DFT results

Within PET-OMat-S+D3(BJ) (machine-learned potential), Mg2SiO4 (P-3m1) (-1.5% biaxial strain in the (10-10) plane) is found to have a frequency of the lowest Γ-point optical mode (negative values denote imaginary frequencies) of 145.2 cm⁻¹.
Within WC, InGaAl2Se6 (R3) is found to have a frequency of the lowest Γ-point optical mode (negative values denote imaginary frequencies) of 73.01 cm⁻¹.